DFT results

| crystal | space group | case | functional | remark | result |
|---|---|---|---|---|---|
| beta-Si₃N₄ | - | biaxial ε∥ = -2.25%, (101̄0) plane | GFN1-xTB (tight binding) | - | harmonic mean of the directional hole effective masses 1.718 m_0; strain-induced change in total energy 12.77 meV atom⁻¹; mean in-plane stress σ∥ (positive = tensile) -8.182 GPa |
| tetragonal W₂Si₃C₅ | I4̄m2 | biaxial ε∥ = -2%, (001) plane | DFT-PBEsol | - | mean in-plane stress σ∥ (positive = tensile) -7.632 GPa |
| ordered W₀.₅Mo₀.₅Se₂ | - | sheet, +3% in-plane biaxial strain | PBE+SOC | - | ionisation energy 5.23 eV |
| SnP | I4mm | - | DFT-PBEsol | - | compression modulus 68 GPa |
| cubic Ba₄Sb₃ | I4̄3d | keeping the Ba₄Bi₃ lattice | DFT-PBEsol | doubtful | density of states N(E) averaged over approximately EF ± 0.4 eV 0.639 states/eV per atom |
| tetragonal Sr₂TiNbO₆ | P4/mmm | +1.6% [100] uniaxial strain | MACE-MPA-0 (machine-learned potential) | - | strain-induced change in total energy 2.784 meV atom⁻¹; uniaxial tensile stress (negative in compression) 4.194 GPa |
| In2Ga2As3Sb | P3m1 | - | DFT-PBE | - | volume per atom 28.2 Å3/atom |
| EuGe2Si4C8 | Imm2 | - | PBE+U | - | net spin moment 0.47 μ_B/atom |